Computed values

Task: estimate the DFT-HSE06 result for trigonal Mn2Li14O9 (P-3, trigonal) (ε_biax = +1% in the (0001) plane).
Answer: maximum local spin moment 4.079 μ_B, strain energy per atom 0.831 meV/atom and average in-plane normal stress (+ tensile, − compressive) 1.416 GPa

Q: What does DFT-HSE06 give for monoclinic MoTiHf2O8 (C2/m, monoclinic)?
A: The maximum local spin moment is 1.685 μ_B.

Task: estimate the DFT-HSE06 result for SrCuO2 (Cmcm).
Answer: maximum local spin moment 0.747 μ_B

Task: estimate the HISS result for Ti2Fe2Ir2SnAl (P-4m2) (-1% uniaxial strain along [110]) (remark: doubtful: the cells may be in different spin or electronic states, so their differences needn't come from the stated change).
Answer: maximum local spin moment 0.927 μ_B, strain energy per atom -3.969 meV/atom and σ_uniaxial (tensile > 0) -4.196 GPa

Q: What does HLE16 give for CrInF6 (R-3)?
A: The maximum local spin moment is 3.133 μ_B, the MAE per atom (> 0 for easy axis) is -0.002 meV/atom, the uniaxial magnetocrystalline anisotropy constant K_u (positive for easy axis) is -0.021 MJ/m³ and the orbital moment m_orb of the most strongly magnetic element is -0.038 μ_B.

Q: What does DFT-PBEsol give for tetragonal MnRb2CsO4 (I-42m, tetragonal)?
A: The maximum local spin moment is 1.395 μ_B.

Q: What does SCAN give for orthorhombic FeMgLiO3 (Imm2, orthorhombic) (-1.5% [001] uniaxial strain)?
A: The maximum local spin moment is 4.049 μ_B.

Task: estimate the HISS result for monoclinic Ru2Bi3ScO9 (C2/m, monoclinic).
Answer: maximum local spin moment 0.712 μ_B

Q: What does DFT-r2SCAN give for trigonal NiPb2F6 (P-3m1, trigonal)?
A: The maximum local spin moment is 1.738 μ_B.

Q: What does DFT-HSE06 give for trigonal MnRaTeO6 (P312, trigonal) (external pressure of 6 GPa)?
A: The maximum local spin moment is 2.903 μ_B.

In experiments on CrNaSe2 (R-3m), the ordered moment is 2.3 μB (for Cr, neutron diffraction).
Task: estimate the DSH result for trigonal CrNaSe2 (P-3m1, trigonal).
Answer: maximum local spin moment 3.185 μ_B

Task: estimate the DFT-r2SCAN result for monoclinic TiCsSe2 (C2/c, monoclinic) (ε_biax = -1% in the (100) plane).
Answer: maximum local spin moment 0.877 μ_B, strain energy per atom 1.005 meV/atom and average in-plane normal stress (+ tensile, − compressive) -0.374 GPa